When Th₅La₂NaCsSb₈ (#164) is calculated with r2SCAN+rVV10, the elongation of the equilibrium morphology is 1, the Wulff shape flatness is 7.48, the relative area of the most exposed facet family in the Wulff construction is 81 %, the ⟨γ⟩_Wulff is 0.31 J m-2, the formation energy of a 5 nm nanoparticle is -0.937 eV/atom and the sphericity (Wulff construction) is 0.51. We ran r2SCAN meta-GGA on Ca2ScO3 (Immm) and found that its elongation of the equilibrium morphology is 1.06, its Wulff shape flatness is 1.06, its relative area of the most exposed facet family in the Wulff construction is 28 %, its ⟨γ⟩_Wulff is 0.75 J m-2, its formation energy of a 5 nm nanoparticle is -3.055 eV/atom and its sphericity (Wulff construction) is 0.90. We ran r2SCAN+rVV10 on Pr7SBr12 (R-3) and found that its elongation of the equilibrium morphology is 1.6, its Wulff shape flatness is 1, its relative area of the most exposed facet family in the Wulff construction is 63 %, its ⟨γ⟩_Wulff is 0.34 J m-2, its formation energy of a 5 nm nanoparticle is -1.929 eV/atom and its sphericity (Wulff construction) is 0.89. When Bi₃NaSe₅ (#12) is calculated with r2SCAN+rVV10, the elongation of the equilibrium morphology is 1.24, the Wulff shape flatness is 1.05, the relative area of the most exposed facet family in the Wulff construction is 17 %, the ⟨γ⟩_Wulff is 0.45 J m-2, the formation energy of a 5 nm nanoparticle is -0.508 eV/atom and the sphericity (Wulff construction) is 0.92. We ran r2SCAN meta-GGA on Ni₃Lu₄Si₃I (#187) and found that its elongation of the equilibrium morphology is 1, its Wulff shape flatness is 4.34, its relative area of the most exposed facet family in the Wulff construction is 68 %, its ⟨γ⟩_Wulff is 0.66 J m-2, its formation energy of a 5 nm nanoparticle is -0.742 eV/atom and its sphericity (Wulff construction) is 0.66. When CdBeSi₂As₄ (#82) is calculated with r2SCAN+rVV10, the elongation of the equilibrium morphology is 1.15, the Wulff shape flatness is 1, the ⟨γ⟩_Wulff is 0.89 J m-2, the formation energy of a 5 nm nanoparticle is -0.049 eV/atom and the sphericity (Wulff construction) is 0.94. We ran r2SCAN+U on rhombohedral FeLaO₃ (#167) and found that its elongation of the equilibrium morphology is 1, its Wulff shape flatness is 1.03, its relative area of the most exposed facet family in the Wulff construction is 45 %, its ⟨γ⟩_Wulff is 1.18 J m-2, its formation energy of a 5 nm nanoparticle is -2.727 eV/atom and its sphericity (Wulff construction) is 0.94. We ran r2SCAN meta-GGA on ZrY₄N₅ (#87) and found that its elongation of the equilibrium morphology is 1, its Wulff shape flatness is 1.04, its ⟨γ⟩_Wulff is 1.21 J m-2, its formation energy of a 5 nm nanoparticle is -1.809 eV/atom and its sphericity (Wulff construction) is 0.81. We ran r2SCAN meta-GGA on Pb₂Cu₅Ni₁₀V₃ (#25) and found that its elongation of the equilibrium morphology is 1, its Wulff shape flatness is 7.15, its relative area of the most exposed facet family in the Wulff construction is 79 %, its ⟨γ⟩_Wulff is 0.60 J m-2, its formation energy of a 5 nm nanoparticle is 0.037 eV/atom and its sphericity (Wulff construction) is 0.53. We ran r2SCAN meta-GGA on Zr₃Sc₄RbN₈ (#194) and found that its elongation of the equilibrium morphology is 1, its relative area of the most exposed facet family in the Wulff construction is 74 % and its ⟨γ⟩_Wulff is 0.98 J m-2. When LaO(O2) (Cmcm) is calculated with r2SCAN meta-GGA, the elongation of the equilibrium morphology is 1.19, the Wulff shape flatness is 2.37, the relative area of the most exposed facet family in the Wulff construction is 47 %, the ⟨γ⟩_Wulff is 0.56 J m-2, the formation energy of a 5 nm nanoparticle is -2.231 eV/atom and the sphericity (Wulff construction) is 0.78. When TaHfC₂ (#141) is calculated with r2SCAN meta-GGA, the elongation of the equilibrium morphology is 1.02, the Wulff shape flatness is 1, the ⟨γ⟩_Wulff is 1.73 J m-2, the formation energy of a 5 nm nanoparticle is -0.727 eV/atom and the sphericity (Wulff construction) is 0.81. When Pd₃₃Se₄ (#65) is calculated with r2SCAN+rVV10, the elongation of the equilibrium morphology is 1.01, the Wulff shape flatness is 3.92, the relative area of the most exposed facet family in the Wulff construction is 67 %, the ⟨γ⟩_Wulff is 0.81 J m-2 and the formation energy of a 5 nm nanoparticle is 0.107 eV/atom. We ran r2SCAN+rVV10 on GaNaTe₂ (#140) and found that its elongation of the equilibrium morphology is 1.9, its Wulff shape flatness is 1, its relative area of the most exposed facet family in the Wulff construction is 45 %, its ⟨γ⟩_Wulff is 0.34 J m-2, its formation energy of a 5 nm nanoparticle is -0.626 eV/atom and its sphericity (Wulff construction) is 0.90. We ran r2SCAN+rVV10 on Hf₃GeN₂ (#194) and found that its elongation of the equilibrium morphology is 1.26, its Wulff shape flatness is 1, its ⟨γ⟩_Wulff is 2.09 J m-2, its formation energy of a 5 nm nanoparticle is -1.254 eV/atom, its sphericity (Wulff construction) is 0.94 and its contribution of {0001} to the surface area of the equilibrium crystal shape (ECS) is 5 %. We ran r2SCAN meta-GGA on Zn₄Ag₃F₁₂ (#204) and found that its elongation of the equilibrium morphology is 1, its Wulff shape flatness is 1, its ⟨γ⟩_Wulff is 0.51 J m-2, its formation energy of a 5 nm nanoparticle is -2.023 eV/atom and its sphericity (Wulff construction) is 0.94. We ran r2SCAN+rVV10 on Ga₄NdNaSe₈ (#70) and found that its elongation of the equilibrium morphology is 1.12, its Wulff shape flatness is 1.19, its relative area of the most exposed facet family in the Wulff construction is 48 %, its ⟨γ⟩_Wulff is 0.55 J m-2, its formation energy of a 5 nm nanoparticle is -0.964 eV/atom and its sphericity (Wulff construction) is 0.92. We ran r2SCAN meta-GGA on KCa2La2Fe2TiSbO12 (P-1) and found that its elongation of the equilibrium morphology is 1.08, its Wulff shape flatness is 6.9, its relative area of the most exposed facet family in the Wulff construction is 80 %, its ⟨γ⟩_Wulff is 0.31 J m-2, its formation energy of a 5 nm nanoparticle is -2.694 eV/atom and its sphericity (Wulff construction) is 0.51. We ran r2SCAN+rVV10 on Zr₁₂CsSi₁₂Te₇Se₅I (#38) and found that its elongation of the equilibrium morphology is 1, its Wulff shape flatness is 7.72, its relative area of the most exposed facet family in the Wulff construction is 79 %, its ⟨γ⟩_Wulff is 0.39 J m-2, its formation energy of a 5 nm nanoparticle is -0.951 eV/atom and its sphericity (Wulff construction) is 0.51. When Pt₂Se₃ (#166) is calculated with r2SCAN+rVV10, the elongation of the equilibrium morphology is 1, the Wulff shape flatness is 4.49, the relative area of the most exposed facet family in the Wulff construction is 67 %, the ⟨γ⟩_Wulff is 0.49 J m-2, the formation energy of a 5 nm nanoparticle is -0.289 eV/atom and the sphericity (Wulff construction) is 0.65. When MgIn2Te4 (P-42c) is calculated with r2SCAN+rVV10, the elongation of the equilibrium morphology is 1.05, the Wulff shape flatness is 1, the ⟨γ⟩_Wulff is 0.47 J m-2, the formation energy of a 5 nm nanoparticle is -0.469 eV/atom and the sphericity (Wulff construction) is 0.93. We ran r2SCAN meta-GGA on Sn3VMo3SbO16 (Cmm2) and found that its elongation of the equilibrium morphology is 1.15, its Wulff shape flatness is 1.01, its ⟨γ⟩_Wulff is 0.59 J m-2 and its formation energy of a 5 nm nanoparticle is -1.877 eV/atom. We ran r2SCAN+rVV10 on CsNa3In4Te8 (Pccm) and found that its elongation of the equilibrium morphology is 1.73, its Wulff shape flatness is 1.11, its relative area of the most exposed facet family in the Wulff construction is 26 %, its ⟨γ⟩_Wulff is 0.33 J m-2, its formation energy of a 5 nm nanoparticle is -0.679 eV/atom and its sphericity (Wulff construction) is 0.90. We ran r2SCAN meta-GGA on Pt₃Li (#139) and found that its elongation of the equilibrium morphology is 1.2, its Wulff shape flatness is 1, its relative area of the most exposed facet family in the Wulff construction is 45 %, its ⟨γ⟩_Wulff is 1.40 J m-2, its formation energy of a 5 nm nanoparticle is -0.179 eV/atom and its sphericity (Wulff construction) is 0.93.